Calculated properties

| Crystal | Space group | Theory | Result |
|---|---|---|---|
| KInGe2O6 | C2/c | r²SCAN | ρ_calc 4.89 g/cm^3; formation energy with respect to competing phases -6 meV/atom; E_coh per atom 4.72 eV atom⁻¹ |
| Au2CrF7 | C2/m | r2SCAN+U | maximum local magnetic moment 2.38 μ_B; saturation magnetisation μ_0M_s 0.00 T; energy of the lowest non-ferromagnetic order relative to the ferromagnetic state -32 meV per magnetic atom |
| Cs3Se2S | P-62m | HSE06 | computed Eg^dir 2.14 eV |
| Li3NiMn2F12 | I4_1md | HSE06 | computed energy gap 2.7 eV |